Compound	System	Method	Remark	Result
amorphous indium-gallium oxide (1:2 In:Ga)	Ga atom (neighbours O at 1.80, 1.92 and 1.93 Å; H at 1.53 Å; nearest metal Ga at 2.89 Å; 1.53 Å from the defect) at an O vacancy holding two H (charge +2; as one H on metal and a hydroxyl; the missing O was bonded to 2 In and 1 Ga; nearest metals Ga at 1.9 Å, In at 2.3 Å, In at 2.4 Å, In at 3.4 Å and Ga at 3.5 Å)	HSE06 on r2SCAN geometries	such values missed their lab check; a learned potential made the glass; includes a lasting rearrangement of the glass	⁷¹Ga quadrupole coupling C_Q (eQV_zz/h) 35.6 MHz; EFG tensor asymmetry 0.87
amorphous gallium-zinc oxide (2:1 Ga:Zn)	Ga atom (bonded to 4 O; 1.96 Å from the defect) at an O vacancy with one H 3.4 Å away (charge +1; as H on metal; the missing O was bonded to 2 Ga and 1 Zn; the metals nearest to the vacant site are Ga at 1.7 Å, Ga at 2.0 Å, Zn at 2.1 Å, Ga at 3.3 Å and Zn at 3.4 Å)	r²SCAN	such values missed their lab check; a learned potential made the glass	⁷¹Ga quadrupole coupling C_Q (eQV_zz/h) -16.2 MHz; EFG tensor asymmetry 0.56
amorphous gallium-zinc oxide (5:1 Ga:Zn)	Ga atom (bonded to 4 O; 2.46 Å from the defect) at interstitial H (charge +1; as a hydroxyl; nearest metals Ga at 2.5 Å, Ga at 2.5 Å, Ga at 2.8 Å, Zn at 3.1 Å and Zn at 3.3 Å)	HSE06 on r2SCAN geometries	such values missed their lab check; a learned potential made the glass	⁷¹Ga quadrupole coupling C_Q (eQV_zz/h) 20.3 MHz
amorphous 1:2:1 indium-gallium-zinc oxide	Ga atom (bonded to 5 O; to 4 O without the defect; 2.84 Å from the defect) at interstitial H (charge -1; as a hydroxyl; nearest metals In at 2.6 Å, In at 2.6 Å, Ga at 2.7 Å, Ga at 2.8 Å and Ga at 3.0 Å)	LAK on r2SCAN geometries	such values missed their lab check; a learned potential made the glass; metals trap two of the electrons, and in HSE06 such forms are almost never as stable as charge +1; includes a lasting rearrangement of the glass; the sign means little, as η is near 1	⁷¹Ga quadrupole coupling C_Q (eQV_zz/h) 24.6 MHz
amorphous 2:3:1 indium-gallium-zinc oxide	Ga atom (bonded to 5 O; to 4 O without the defect; 3.64 Å from the defect) at an O vacancy holding one H (charge +1; as H on metal; the missing O was bonded to 2 In, 1 Ga and 1 Zn; nearest metals Ga at 2.1 Å, In at 2.2 Å, Zn at 2.3 Å, In at 2.9 Å and Ga at 3.5 Å)	LAK on r2SCAN geometries	such values missed their lab check; a learned potential made the glass; the sign means little, as η is near 1	⁷¹Ga quadrupole coupling C_Q (eQV_zz/h) 10.5 MHz
amorphous 1:3:6 indium-gallium-zinc oxide	Ga atom (bonded to 4 O; 3.12 Å from the defect) at interstitial H (charge -1; as H on metal; nearest metals Zn at 1.6 Å, In at 2.2 Å, Zn at 2.6 Å, Ga at 2.7 Å and Ga at 3.1 Å)	HSE06 on r2SCAN geometries	such values missed their lab check; a learned potential made the glass; usually not the lowest form at this charge; includes a lasting rearrangement of the glass	⁷¹Ga quadrupole coupling C_Q (eQV_zz/h) -13.0 MHz
amorphous indium-gallium oxide (2:1 In:Ga)	Ga atom (bonded to 5 O; 3.13 Å from the defect) at interstitial H (charge +1; as a hydroxyl; nearest metals Ga at 2.5 Å, In at 2.7 Å, In at 2.8 Å, Ga at 3.1 Å and In at 3.1 Å)	HSE06 on r2SCAN geometries	such values missed their lab check; a learned potential made the glass; includes a lasting rearrangement of the glass	⁷¹Ga quadrupole coupling C_Q (eQV_zz/h) 12.8 MHz
amorphous In-Ga oxide (In:Ga = 3:1)	Ga atom (bonded to 4 O at 1.78 to 1.93 Å), defect-free, quenched sample 6	r²SCAN	such values missed their lab check; a learned potential made the glass; the sign means little, as η is near 1	⁷¹Ga quadrupole coupling C_Q (eQV_zz/h) 20.8 MHz; EFG tensor asymmetry 0.97
amorphous Ga-Zn oxide (Ga:Zn = 1:1)	Ga atom (bonded to 4 O; 3.97 Å from the defect) at an O vacancy holding one H (charge -1; as H on metal; the missing O was bonded to 2 Ga and 1 Zn; nearest metals Ga at 1.9 Å, Zn at 2.1 Å, Ga at 2.6 Å, Zn at 3.0 Å and Zn at 3.1 Å)	HSE06 on r2SCAN geometries	such values missed their lab check; a learned potential made the glass; metals trap two of the electrons	⁷¹Ga quadrupole coupling C_Q (eQV_zz/h) 7.2 MHz
amorphous indium-gallium oxide (1:1 In:Ga)	Ga atom (bonded to 5 O; 2.35 Å from the defect) at interstitial H (charge -1; as a hydroxyl; nearest metals Ga at 2.3 Å, Ga at 2.5 Å, In at 2.6 Å, Ga at 2.6 Å and In at 2.9 Å)	LAK on r2SCAN geometries	such values missed their lab check; a learned potential made the glass; metals trap two of the electrons, and in HSE06 such forms are almost never as stable as charge +1; includes a lasting rearrangement of the glass	⁷¹Ga quadrupole coupling C_Q (eQV_zz/h) 9.6 MHz
amorphous gallium-zinc oxide (1:5 Ga:Zn)	Ga atom (bonded to 4 O; 3.25 Å from the defect) at an O vacancy (charge +2; the missing O was bonded to 1 Ga and 3 Zn; nearest metals Ga at 2.0 Å, Zn at 2.1 Å, Zn at 2.6 Å, Zn at 2.7 Å and Ga at 3.2 Å)	r²SCAN	such values missed their lab check; a learned potential made the glass	⁷¹Ga quadrupole coupling C_Q (eQV_zz/h) 27.3 MHz; EFG tensor asymmetry 0.32
amorphous In-Ga-Zn oxide (In:Ga:Zn = 5:1:6)	Ga atom (bonded to 4 O at 1.82 to 1.89 Å), defect-free, quenched sample 7	HSE06 on r2SCAN geometries	such values missed their lab check; a learned potential made the glass; the sign means little, as η is near 1	⁷¹Ga quadrupole coupling C_Q (eQV_zz/h) -14.6 MHz
amorphous 1:4:1 indium-gallium-zinc oxide	Ga atom (bonded to 4 O at 1.85 to 1.88 Å), defect-free, quenched sample 6	r²SCAN	such values missed their lab check; a learned potential made the glass	⁷¹Ga quadrupole coupling C_Q (eQV_zz/h) 16.4 MHz; EFG tensor asymmetry 0.78
amorphous indium-gallium oxide (1:5 In:Ga)	Ga atom (bonded to 5 O at 1.93 to 1.95 Å), defect-free, quenched sample 4	HSE06 on r2SCAN geometries	such values missed their lab check; a learned potential made the glass	⁷¹Ga quadrupole coupling C_Q (eQV_zz/h) 23.2 MHz
amorphous 5:1:3 indium-gallium-zinc oxide	Ga atom (bonded to 4 O; to 5 O without the defect; 3.56 Å from the defect) at an O vacancy holding one H (charge -1; as H on metal; the missing O was bonded to 2 In and 2 Zn; nearest metals In at 1.6 Å, In at 2.0 Å, Zn at 2.1 Å, Zn at 3.2 Å and Zn at 3.5 Å)	r²SCAN	such values missed their lab check; a learned potential made the glass; metals trap two of the electrons, and in HSE06 such forms are almost never as stable as charge +1	⁷¹Ga quadrupole coupling C_Q (eQV_zz/h) 11.1 MHz; EFG tensor asymmetry 0.65
amorphous In-Ga-Zn oxide (In:Ga:Zn = 3:2:1)	Ga atom (bonded to 5 O; 3.99 Å from the defect) at interstitial H (charge -1; as a hydroxyl; nearest metals Ga at 2.6 Å, In at 2.7 Å, In at 2.8 Å, In at 3.0 Å and In at 3.4 Å)	LAK on r2SCAN geometries	such values missed their lab check; a learned potential made the glass; it may ionize in a larger cell; metals trap two of the electrons, and in HSE06 such forms are almost never as stable as charge +1	⁷¹Ga quadrupole coupling C_Q (eQV_zz/h) -11.0 MHz
a-Ga2O3	Ga atom (bonded to 4 O; 3.32 Å from the defect) at an O vacancy holding one H (charge -1; as H on metal; the missing O was bonded to 3 Ga; nearest metals Ga at 1.5 Å, Ga at 1.7 Å, Ga at 2.0 Å, Ga at 3.1 Å and Ga at 3.3 Å)	HSE06 on r2SCAN geometries	such values missed their lab check; a learned potential made the glass; metals trap two of the electrons	⁷¹Ga quadrupole coupling C_Q (eQV_zz/h) 15.4 MHz
amorphous gallium-zinc oxide (1:2 Ga:Zn)	Ga atom (bonded to 4 O; 2.46 Å from the defect) at interstitial H (charge -1; as a hydroxyl; nearest metals Ga at 2.5 Å, Zn at 2.6 Å, Zn at 2.7 Å, Zn at 2.8 Å and Ga at 2.8 Å)	r²SCAN	such values missed their lab check; a learned potential made the glass; metals trap two of the electrons, and in HSE06 such forms are almost never as stable as charge +1	⁷¹Ga quadrupole coupling C_Q (eQV_zz/h) 19.2 MHz; EFG tensor asymmetry 0.70
amorphous In-Ga-Zn oxide (In:Ga:Zn = 1:1:4)	Ga atom (bonded to 4 O; 2.94 Å from the defect) at an O vacancy (charge +2; the missing O was bonded to 1 In, 1 Ga and 2 Zn; nearest metals Zn at 2.1 Å, Zn at 2.3 Å, Ga at 2.3 Å, In at 2.6 Å and Ga at 2.9 Å)	HSE06 on r2SCAN geometries	such values missed their lab check; a learned potential made the glass	⁷¹Ga quadrupole coupling C_Q (eQV_zz/h) -13.1 MHz
amorphous In-Ga-Zn oxide (In:Ga:Zn = 3:1:2)	Ga atom (with a share of the trapped electrons; neighbours O at 1.92, 1.94 and 2.05 Å; nearest metal In at 2.87 Å; 2.45 Å from the defect) at interstitial H (charge -1; as a hydroxyl; nearest metals Ga at 2.4 Å, Ga at 2.5 Å, In at 2.6 Å, In at 2.7 Å and Zn at 3.2 Å)	LAK on r2SCAN geometries	such values missed their lab check; a learned potential made the glass; it may ionize in a larger cell; metals trap two of the electrons, and in HSE06 such forms are almost never as stable as charge +1	⁷¹Ga quadrupole coupling C_Q (eQV_zz/h) 14.9 MHz; EFG tensor asymmetry 0.17
amorphous 2:1:3 indium-gallium-zinc oxide	Ga atom (bonded to 4 O; 3.82 Å from the defect) at an O vacancy (charge 0; the missing O was bonded to 1 In and 2 Zn; nearest metals Zn at 1.2 Å, In at 1.8 Å, Zn at 2.5 Å, Zn at 3.3 Å and Zn at 3.3 Å)	HSE06 on r2SCAN geometries	such values missed their lab check; a learned potential made the glass	⁷¹Ga quadrupole coupling C_Q (eQV_zz/h) -13.1 MHz